Calculated properties

Q: What does PBEsol on HSE06 geometries give for substitutional S on the O site in baddeleyite-type hafnium dioxide (charge -1, spin 1/2, on the O site with 3 Hf at a mean 2.08 Å, about C1 symmetry, nucleus: Hf with 7 O at 2.05 to 2.24 Å, 3.31 Å from the atom with the most spin) (remark: hardly checked against measurements for such a metal; the orbital term is left out, and may be large; the isotropic part lacks core polarization)?
A: The A_iso(¹⁷⁷Hf) is 9.61 MHz and the b(¹⁷⁷Hf) in A∥ = a + 2b is -0.89 MHz.

Task: estimate the scalar-relativistic ωB97M-V result for an isolated neutral Ne–Hf atom pair (b = 0 trajectory on the lowest electronic state found, as a function of relative translational energy) (remark: not checked against measurements).
Answer: r_min at 1000 eV 0.507 Å and r_min at 3000 eV 0.3475 Å